First-principles data

According to r2SCAN on HSE06 geometries, the fluorine-hydrogen pair (F_O–H_i) in monoclinic zirconium oxide (P21/c) (charge +1, spin 1/2, on the O site with 3 Zr at a mean 2.09 Å, about C1 symmetry, nucleus: Zr with 7 O at 2.07 to 2.31 Å, 3.31 Å from the atom with the most spin) (remark: hardly checked against measurements for such a metal; this charge is never the stable one; the orbital term is left out, and may be large; the isotropic part lacks core polarization; in a test radical the isotropic part was over 25% off the all-electron value) has a ⁹¹Zr anisotropic hyperfine coupling constant b (A∥ = a + 2b) of -1.64 MHz. At the DD-PBE0 on HSE06 geometries level, lanthanum substituting for hafnium in ordered Hf0.5Zr0.5O2 (Pc) (polar orthorhombic phase, Hf and Zr in alternate (001) planes, charge +1, spin 1, about C1 symmetry, nucleus: Zr with 7 O at 2.03 to 2.28 Å, 7.62 Å from the atom with the most spin) (remark: a lower, rearranged state exists; the defect's images may have set the spin's place; the isotropic part lacks core polarization) shows a ⁹¹Zr anisotropic hyperfine coupling constant b (A∥ = a + 2b) of -2.83 MHz.